Hf0.5Zr0.5O2 (orthorhombic, (100) orientation) on SiO2 (amorphous), O vacancy with added 2 F (charge 0; 0.7 Å into the orthorhombic Hf0.5Zr0.5O2 from the interface; nearest its centre are F at 0.9 Å, F at 1.4 Å and Zr at 1.8 Å) in a stack by PBEsol on HSE06 geometries (remark: atoms' shifts narrowly missed their lab check; one small model of the interface; the alloy is an ordered stand-in) => initial-state Zr 3d BE with the defect minus that without it, for one atom 1.8 Å from the defect center 0.44 eV, initial-state Hf 4f BE with the defect minus that without it, for one atom 1.9 Å from the defect center 0.61 eV, defect-induced O 1s BE shift without final-state effects (one atom 2.5 Å from the defect center, lower signed value of the 2 site types there) 0.01 eV, change in O 1s binding energy on introducing the defect (initial-state model, single atom, higher in value of 2 kinds of site 2.5 Å from the defect centre) 0.35 eV, initial-state O 1s BE with the defect minus that without it, for one atom 2.8 Å from the defect center 0.02 eV, defect-induced O 1s BE shift without final-state effects (one atom 2.9 Å from the defect center, lower signed value of the 2 site types there) -0.23 eV